La5Ru2 in C2/c by DFT (r2SCAN) => elastic constant C44 15.7 GPa, elastic constant C55 14.8 GPa, elastic constant C66 10.3 GPa, elastic constant C15 0.5 GPa, elastic constant C25 -3.8 GPa, elastic constant C35 -7.1 GPa
Li8SiO6 in P63cm by DFT (r2SCAN) => pressure derivative of the band gap 60.0 meV/GPa, calculated hydrostatic deformation potential of the gap (dE_g/dlnV) -5.07 eV, calculated direct band gap deformation potential ∂E_g,dir/∂ln V -5.07 eV, bulk modulus (K) 84.6 GPa
Zr5Sb4 in P63/mcm by DFT (r2SCAN) => optical dielectric constant (real part, 633 nm) -2.9, imaginary dielectric function ε_2(633 nm) 15
CrTlLi2F8 in Cmmm by r²SCAN+U => hole effective mass along the a axis 11 m₀, b-axis hole effective mass 22 m₀
InCu2Pd6 in C2/m by DFT (r2SCAN) => formation energy from the elements -0.24 eV/atom
MgB4O7 in Cmcm by DFT (r2SCAN) => average Bader volume of Mg 4.9 Å3, average Bader volume of B 1.2 Å3, average Bader volume of O 11.6 Å3
SnZn3Sc4 in R-3m by DFT (r2SCAN) => Sc 3d PDOS at E_F (states/eV/Sc atom) 1.14, Zn 3d PDOS at E_F (states/eV/Zn atom) 0.019, Sn 5s PDOS at E_F (states/eV/Sn atom) 0.013, Sn 5p PDOS at E_F (states/eV/Sn atom) 0.053
AlCu2Ni3 in P-3m1 by DFT (r2SCAN) => average Ni Bader charge -0.57 e, average Cu Bader charge -0.13 e, average Al Bader charge 1.97 e
Cs6Cl5F in C2/m by r²SCAN+rVV10 => Cs 5p orbital occupancy per atom 6.0, mean energy of the filled cesium 5p states measured from the valence band edge -5.87 eV, Cl 3p orbital occupancy per atom 5.8, mean energy of the filled chlorine 3p states measured from the valence band edge -0.31 eV, F 2p orbital occupancy per atom 5.9, mean energy of the filled fluorine 2p states measured from the valence band edge -0.69 eV
C9H5NO3 in Pbcn by r²SCAN+rVV10 shifted to the HSE06 gap => calculated onset energy in excess of the band gap E_g 0.12 eV, optical absorption edge at 10 μm⁻¹ (direct transitions only) 3.60 eV, direct-transition absorption coefficient α(589 nm) 0.00 per μm, η_max of an ideal 0.5 μm thick solar cell (direct transitions only) 4.6 %
Co4La in I4/mmm by DFT (r2SCAN) => interband part of Im ε(ω) at a photon energy of 3 eV 14, interband part of Im ε(ω) at a photon energy of 5 eV 7.7
C9H7FO2S in P-1 by r²SCAN+rVV10 => electron effective mass at 12° from [011] 3.1 m₀, electron effective mass at 10° from [101] 11 m₀, effective mass of electrons in the [110] direction 16 m₀
LiMn(CO3)(SO4) in P21 by r²SCAN+U => formation energy from the elements -1.77 eV/atom
Cu3(CO3)2(OH)2 in P21/c by DFT (r2SCAN) => electron effective mass along the b axis 5.0 m₀, electron effective mass along a 10 m₀
IrCuTeO6 in P-31c by DFT (r2SCAN) => magnetic moment per atom 0.22 μ_B/atom
FeMn3Si4 in R3 by DFT (r2SCAN) => magnetic moment per atom 0.90 μ_B/atom
Bi2SnIn in Fm-3m by r²SCAN+rVV10 => σ_abs/V for a small spherical nanoparticle in water at λ = 400–700 nm 6.9 μm²/μm³, σ_abs/V for a small spherical nanoparticle in water at λ = 700–1350 nm 1.9 μm²/μm³
Sc4ZrAl2 in R-3m by DFT (r2SCAN) => bulk resistivity times mean free path along the axis where the product is largest 35.8 ×10⁻¹⁶ Ω m²
CaKCsH4 in I4mm by DFT (r2SCAN) => shortest Ca–H distance 2.25 Å, shortest Cs–H distance 2.95 Å, shortest K–H distance 3.02 Å
RbBaUO4 in I4mm by r²SCAN+U => electron effective mass for density of states calculations 4.9 m₀, conduction band effective density of states N_c at 300 K 2.7e+20 cm⁻³, energy separation to the next conduction band of the same spin 0.00 eV, m_h* (DOS) 32 m₀, effective density of states in the valence band at 300 K 4.5e+21 cm⁻³, energy separation to the next valence band of the same spin 1.15 eV
Pd2BaGe3 in Cmcm by DFT (r2SCAN) => interband part of Im ε(ω) at a photon energy of 3 eV 10, interband part of Im ε(ω) at a photon energy of 5 eV 6.7
ScFe2Sr3O9 in P-3m1 by r²SCAN+U => interband part of Im ε(ω) at a photon energy of 3 eV 6.4, interband part of Im ε(ω) at a photon energy of 5 eV 1.1
CoNa4O4 in P-1 by r²SCAN+U => EFG V_zz (Co) -3.06 ×10²¹ V/m², η of the EFG at Co 0.42, Co quadrupolar coupling magnitude 31.1 MHz, maximum cobalt nuclear quadrupole resonance (NQR) frequency 6.54 MHz
Pd2LuSi2 in I4/mmm by DFT (r2SCAN) => interband part of Im ε(ω) at a photon energy of 3 eV 7.7, interband part of Im ε(ω) at a photon energy of 5 eV 7.6